Calculations on a suspended (110)-oriented film, 0.67 nm in thickness, of Mo (Im-3m, cubic) (3 atomic layers thick, top surface covered by an ordered chlorine overlayer at 7.1 atoms nm⁻², T = 300 K, current ∥ [001]) with PBEsol on rescaled r²SCAN geometries (remark: not checked against measurements; the adsorbed atoms are so close that they probably repel and overlap) yield a ballistic conductance per unit width at E − EF = -0.2 eV of 10.2 G₀/nm, a ballistic conductance per unit width at E − EF = -0.1 eV of 9.74 G₀/nm, a ballistic conductance per unit width at E − EF = +0.1 eV of 9.23 G₀/nm and a ballistic conductance per unit width at E − EF = +0.2 eV of 9.52 G₀/nm.